Simulation summary

[DFT-PBEsol] F diffusion along the Σ13 (431)[1̄11] symmetric tilt grain boundary in bcc W (remark: the same calculation in r2SCAN missed its lab check): relative energy of substitutional F, referenced to the most stable F state there = 0.66 eV, energy of F in the interstitial position above its ground-state configuration there = 0.00 eV
[DFT-PBEsol] F diffusion along the coincidence interface of Rh(111) with bcc Ta(110), 6:5 coincidence cell, rotation angle 19.5°, Ta strained by -0.4% and -2.4% (remark: the same calculation in r2SCAN missed its lab check; an idealized interface): relative energy of substitutional F, referenced to the most stable F state there = 0.00 eV
[RPBE] F transport along the coincidence interface of Cu(111) with β-Si₃N₄(0001), periodic interface cell with 9:1 surface cells, 0° between the lattices, Si₃N₄ strain -0.3% × -0.3% (remark: the same calculation in r2SCAN missed its lab check; an idealized interface): relative energy of substitutional F, referenced to the most stable F state there = 0.08 eV, energy of substitutional F paired with an Cu-site vacancy, relative to the lowest-energy F state there = 0.00 eV, energy of F in the interstitial position above its ground-state configuration there = 0.21 eV